Within r2SCAN meta-GGA, a Zn atom (neighbours O at 1.87, 1.95 and 2.00 Å; nearest metal In at 3.02 Å; 2.02 Å from the defect) at an O vacancy (charge +1; the missing O was bonded to 2 In, 1 Ga and 1 Zn; nearest metals Ga at 1.7 Å, Zn at 2.0 Å, In at 2.5 Å, In at 2.9 Å and Ga at 3.2 Å) in amorphous InGaZnO4 of low density (5.53 g/cm³) (remark: not checked against measurements; a learned potential made the glass; the isotropic part lacks core polarization; this form is never the stable one in HSE06) is found to have an a_iso(⁶⁷Zn) of 83.1 MHz, a ⁶⁷Zn HFC tensor principal value of least magnitude of 75.9 MHz, an intermediate-magnitude ⁶⁷Zn A-tensor principal component of 79.4 MHz and a ⁶⁷Zn hyperfine coupling Azz (largest-magnitude principal value) of 94.2 MHz.